DFT results

transition-state theory on r2SCAN+rVV10 predicts that the reaction [C4H9S]* + Hf(MeCp)2Me(OMe) → Me* + [C4H9S]Hf(MeCp)2(OMe) (Hf(MeCp)2Me(OMe) = methoxo(methyl)bis(methylcyclopentadienyl)hafnium) at a full inhibitor layer of butanethiol (bound by BuSH → C4H9S* + ½ H2; 5.7 per nm²) on bare Ru(0001) surface (supercell area 1.57 nm², p$_{gas}$ = 10 Pa) (remark: not checked against measurements; an inhibitor lifts off the surface, over an unknown barrier; from a constrained structure, not a true saddle; with estimated vibrations) has a lg(A/s⁻¹) for the forward reaction of the adsorbed reactant, T = 250 °C of 10.5 and a log10 k$_{fwd}$ (k$_{fwd}$ in s⁻¹, adsorbed reactant) at 250 °C of -53.7.

transition-state theory on r2SCAN+rVV10 gives the reaction HfI4 → HfI3* + I* at a full inhibitor layer of bis(dimethylamino)dimethylsilane (bound by SiMe2(NMe2)2 → SiC4H12N* + C2H6N*; 1.3 per nm²), less one molecule per cell, on bare W(110) (1.48 nm² cell, gas at 10 Pa) (remark: not checked against measurements; with estimated vibrations) a lg(A/s⁻¹) for the forward reaction of the adsorbed reactant, T = 250 °C of 13.1 and a log10 k$_{fwd}$ (k$_{fwd}$ in s⁻¹, adsorbed reactant) at 250 °C of 13.0.

transition-state theory on r2SCAN+rVV10 gives the reaction C-H* + RuO4 → C-(RuO4·H)* at a full inhibitor layer of butylphosphonic acid (bound by BuPO3H2 + OH* → PC4H10O3* + H2O; 0.7 per nm²) on methylated amorphous SiO2 (a model of SiOCH), with 2.8 Si-CH3 and 1.4 OH per nm² (1.45 nm² cell, gas at 10 Pa) (remark: not checked against measurements; one patch of a glass that a learned potential made; the slab may have a lower form; with estimated vibrations) a lg(A/s⁻¹) for the forward reaction of the adsorbed reactant, T = 250 °C of 11.9 and a log10 k$_{fwd}$ (k$_{fwd}$ in s⁻¹, adsorbed reactant) at 250 °C of 0.4.